Computed values

We ran r2SCAN meta-GGA on Sc2Pt2Bi in #127 and found that its bare Drude plasma energy is 5.00 eV, its smallest principal value of unscreened ħω_p is 3.38 eV, its lowest-energy plasmon is 13.31 eV, its quasi-static Q_LSPR (−ε_1/ε_2) at 633 nm is 0.33, its total solar absorptance of an opaque surface is 36 % and its luminous transmittance of a 10 nm thick film is 24 %.

When GaAlBi in #11 is calculated with r2SCAN meta-GGA, the bare Drude plasma energy is 6.94 eV, the smallest principal value of unscreened ħω_p is 5.52 eV, the lowest-energy plasmon is 14.25 eV, the quasi-static Q_LSPR (−ε_1/ε_2) at 633 nm is 0.87, the total solar absorptance of an opaque surface is 23 % and the luminous transmittance of a 10 nm thick film is 16 %.

When Pd9Al2Bi in #123 is calculated with r2SCAN meta-GGA, the bare Drude plasma energy is 3.37 eV, the smallest principal value of unscreened ħω_p is 3.31 eV, the quasi-static Q_LSPR (−ε_1/ε_2) at 633 nm is 0.17, the total solar absorptance of an opaque surface is 37 %, the luminous transmittance of a 10 nm thick film is 15 % and the width of the hyperbolic region is 0.00 eV.

When Mg6In2Ga in #12 is calculated with r2SCAN meta-GGA, the bare Drude plasma energy is 6.55 eV, the smallest principal value of unscreened ħω_p is 5.78 eV, the lowest-energy plasmon is 11.59 eV, the quasi-static Q_LSPR (−ε_1/ε_2) at 633 nm is 1.8, the total solar absorptance of an opaque surface is 14 % and the luminous transmittance of a 10 nm thick film is 16 %.